First-principles data

net reaction Mo(C6H6)2(gas) + 6 CH3CH(CH3)OH(gas) → Mo(solid) + 6 CH3C(CH3)O(gas) + 6 C2H4(gas) by ωB97M-V with measured sublimation enthalpies (remark: this method missed its lab check) => change in enthalpy on reaction, ΔH, at 298 K 2.98 eV
reaction Rh(CH2CHCH2)(CO)2(g) + 1/2 NH3(g) → Rh(s) + 5/6 CH3CHCH2(g) + 1/2 HCN(g) + 2 CO(g) + 1/2 H2(g) by ωB97M(2) with measured sublimation enthalpies (remark: the same calculation in ωB97M-V missed its lab check) => change in enthalpy on reaction, ΔH, at 298 K 1.09 eV
the reaction Co(CO)3(NO)(g) + 2 SiH3N(CH3)2(g) → CoSi2(s) + 2 CH3NCH2(g) + 3 CO(g) + 4 H2(g) + NO(g) by ωB97M(2) with measured sublimation enthalpies and rev-vdW-DF2's formation energy of the solid (remark: the same calculation in ωB97M-V missed its lab check) => change in enthalpy on reaction, ΔH, at 298 K 5.33 eV
the reaction IrCp(CO)2(g) + 5/8 N2H4(g) → Ir(s) + 3/4 CpH(g) + 5/4 HCN(g) + 2 CO(g) + 7/8 H2(g) by ωB97M-V with measured sublimation enthalpies (remark: this method missed its lab check) => change in enthalpy on reaction, ΔH, at 298 K 1.63 eV
the reaction Ta(N(CH3)2)5(g) + 3/2 [AlH(CH3)2]3(g) → Al3Ta(s) + 3/2 Al(CH3)3(g) + 5 CH3NCH2(g) + 5/2 H2(g) + 9/2 CH4(g) by ωB97M(2) with measured sublimation enthalpies and rev-vdW-DF2's formation energy of the solid (remark: the same calculation in ωB97M-V missed its lab check) => change in enthalpy on reaction, ΔH, at 298 K 4.72 eV
the reaction TaCl5(g) + 3/2 Si3H8(g) → TaSi2(s) + 5/2 SiCl2(g) + 6 H2(g) by CCSD(T) with measured sublimation enthalpies and rev-vdW-DF2's formation energy of the solid => change in enthalpy on reaction, ΔH, at 298 K 1.02 eV
the reaction WOCl4(g) + 4 SiH3CH3(g) → WSi2(s) + 2 SiCl2(g) + CO(g) + 15/2 H2(g) + 3 CH3(g) by ωB97M(2) with measured sublimation enthalpies and rev-vdW-DF2's formation energy of the solid (remark: the same calculation in ωB97M-V missed its lab check) => change in enthalpy on reaction, ΔH, at 298 K 8.01 eV
reaction TiI4(gas) + 4/3 SiH3N(CH3)2(gas) ⟶ TiSi(solid) + 1/3 SiI4(gas) + 4/3 HN(CH3)2(gas) + 8/3 HI(gas) by ωB97M-V with measured sublimation enthalpies and rev-vdW-DF2's formation energy of the solid (remark: this method missed its lab check) => change in enthalpy on reaction, ΔH, at 298 K 0.96 eV
reaction NiCp2(g) + Si2H6(g) → NiSi2(s) + 2 CpH(g) + 2 H2(g) by ωB97M-V with measured sublimation enthalpies and rev-vdW-DF2's formation energy of the solid (remark: this method missed its lab check) => change in enthalpy on reaction, ΔH, at 298 K -2.31 eV
reaction Al(CH3CH(CH2)CH3)3(g) + CoCp(CO)2(g) → CoAl(s) + CpH(g) + CH3CH(CH3)CH3(g) + 2 CH3C(CH2)CH3(g) + 2 CO(g) by ωB97M(2) with measured sublimation enthalpies and rev-vdW-DF2's formation energy of the solid (remark: the same calculation in ωB97M-V missed its lab check) => change in enthalpy on reaction, ΔH, at 298 K 2.52 eV
reaction of gaseous MoF6 with 7/6 Si3H8(g) to give solid MoSi2, 3/2 SiF4(g) and 14/3 H2(g) by ωB97M-V with measured sublimation enthalpies and rev-vdW-DF2's formation energy of the solid (remark: this method missed its lab check) => change in enthalpy on reaction, ΔH, at 298 K -10.76 eV
reaction Ru(CH2CHCH2)2(cod)(g) + 3 CH3CH(CH3)OH(g) → Ru(s) + 3 CH3C(CH3)O(g) + 14/3 CH3CHCH2(g), cod: 1,5-cyclooctadiene by CCSD(T) with measured sublimation enthalpies => change in enthalpy on reaction, ΔH, at 298 K 0.64 eV
reaction PtCl2(CO)2(g) + 4 SiH3Cl(g) → PtSi(s) + 3 SiCl2(g) + 2 CO(g) + 6 H2(g) by ωB97M(2) with measured sublimation enthalpies and rev-vdW-DF2's formation energy of the solid (remark: the same calculation in ωB97M-V missed its lab check) => change in enthalpy on reaction, ΔH, at 298 K 1.78 eV
the reaction TiCpCl3(g) + Si2Cl6(g) + 7 H2(g) → TiSi2(s) + 5/2 C2H4(g) + 9 HCl(g) by ωB97M-V with measured sublimation enthalpies and rev-vdW-DF2's formation energy of the solid (remark: this method missed its lab check) => change in enthalpy on reaction, ΔH, at 298 K 6.56 eV
reaction 3 Ir(CH2CHCH2)(CO)3(g) + 15 SiH2I2(g) → Ir3Si5(s) + 10 SiHI3(g) + 3 CH3CHCH2(g) + 9 CO(g) + 17/2 H2(g) by ωB97M(2) with measured sublimation enthalpies and rev-vdW-DF2's formation energy of the solid (remark: the same calculation in ωB97M-V missed its lab check) => change in enthalpy on reaction, ΔH, at 298 K -1.59 eV
reaction NbBr5(gas) + 13/2 SiH3Cl(gas) ⟶ NbSi2(solid) + 5/4 SiBr4(gas) + 13/4 SiH2Cl2(gas) + 13/2 H2(gas) by CCSD(T) with measured sublimation enthalpies and rev-vdW-DF2's formation energy of the solid => change in enthalpy on reaction, ΔH, at 298 K -3.47 eV
the reaction 2 Ru(dmbd)(CO)3(g) + 9 SiH2Cl2(g) → Ru2Si3(s) + 6 SiHCl3(g) + 4 CH3CCH(g) + 6 CO(g) + 8 H2(g), dmbd: 2,3-dimethylbutadiene by CCSD(T) with measured sublimation enthalpies and rev-vdW-DF2's formation energy of the solid => change in enthalpy on reaction, ΔH, at 298 K 6.44 eV
reaction Ti(CH3CH(CH3)O)4(g) + 5 AlH3(N(CH3)3)(g) → TiAl(s) + 4 AlH2(CH3CH(CH3)O)(g) + 5 N(CH3)3(g) + 7/2 H2(g) by ωB97M-V with measured sublimation enthalpies and rev-vdW-DF2's formation energy of the solid (remark: this method missed its lab check) => change in enthalpy on reaction, ΔH, at 298 K 3.27 eV
reaction 2 Ni(CH2CHCH2)2(g) + 6 Al(CH3)2Cl(g) → Ni2Al3(s) + 3 Al(CH3)Cl2(g) + 21/2 C2H2(g) + 13 H2(g) by ωB97M(2) with measured sublimation enthalpies and rev-vdW-DF2's formation energy of the solid (remark: the same calculation in ωB97M-V missed its lab check) => change in enthalpy on reaction, ΔH, at 298 K 23.46 eV
net reaction TaCl5(gas) + 5 Al(CH3)3(gas) → Ta(solid) + 5 Al(CH3)2Cl(gas) + 5 CH3(gas) by CCSD(T) with measured sublimation enthalpies => change in enthalpy on reaction, ΔH, at 298 K 5.80 eV
reaction Rh(acac)3(g) + Al(CH3)3(g) → RhAl(s) + 6 C2H4(g) + 6 CO(g) + 3 H2(g), acac: acetylacetonate by ωB97M-V with measured sublimation enthalpies and rev-vdW-DF2's formation energy of the solid (remark: this method missed its lab check) => change in enthalpy on reaction, ΔH, at 298 K 6.30 eV
the reaction Ru(tmm)(CO)3(g) + 6 Al(CH3)3(g) → RuAl6(s) + CH3CCH(g) + 1/2 C2H2(g) + 3 CO(g) + 1/2 H2(g) + 18 CH3(g), tmm: trimethylenemethane by CCSD(T) with measured sublimation enthalpies and rev-vdW-DF2's formation energy of the solid => change in enthalpy on reaction, ΔH, at 298 K 31.96 eV
reaction Co(CO)4(g) + SiH3CH3(g) → CoSi(s) + 4 CO(g) + 3/2 H2(g) + CH3(g) by ωB97M(2) with measured sublimation enthalpies and rev-vdW-DF2's formation energy of the solid (remark: the same calculation in ωB97M-V missed its lab check) => change in enthalpy on reaction, ΔH, at 298 K 3.72 eV
reaction Cu(hfac)(vtms)(g) + 3 Al(CH3)3(g) → CuAl2(s) + Al(hfac)(CH3)2(g) + vtms(g) + 7/8 CH3CCH(g) + 35/8 CH4(g), hfac: hexafluoroacetylacetonate, vtms: vinyltrimethylsilane, SiC5H12 by ωB97M-V with measured sublimation enthalpies and rev-vdW-DF2's formation energy of the solid (remark: this method missed its lab check) => change in enthalpy on reaction, ΔH, at 298 K -2.58 eV
the reaction ScCp3(g) + 3 Al(C2H5)3(g) → Al3Sc(s) + 3 CpH(g) + 9 C2H4(g) + 3 H2(g) by ωB97M(2) with measured sublimation enthalpies and rev-vdW-DF2's formation energy of the solid (remark: the same calculation in ωB97M-V missed its lab check) => change in enthalpy on reaction, ΔH, at 298 K 9.16 eV
the reaction Ru(EtCp)2(g) + 3/2 SiH3Cl(g) → RuSi(s) + 2 cyclo[C(CHCH3)CHCHCHCH](g) + 1/2 SiHCl3(g) + 3 H2(g) by CCSD(T) with measured sublimation enthalpies and rev-vdW-DF2's formation energy of the solid => change in enthalpy on reaction, ΔH, at 298 K 1.22 eV
the reaction IrCp(CO)2(g) + 3/2 Al(CH3)2Cl(g) → IrAl(s) + 1/2 AlCl3(g) + CpH(g) + 3/2 C2H2(g) + 2 CO(g) + 5/2 H2(g) by ωB97M-V with measured sublimation enthalpies and rev-vdW-DF2's formation energy of the solid (remark: this method missed its lab check) => change in enthalpy on reaction, ΔH, at 298 K 3.65 eV
the reaction Co(CO)3(NO)(g) + 3 H2O(g) → Co(s) + 3 CO2(g) + 3 H2(g) + NO(g) by ωB97M-V with measured sublimation enthalpies (remark: this method missed its lab check) => change in enthalpy on reaction, ΔH, at 298 K -0.73 eV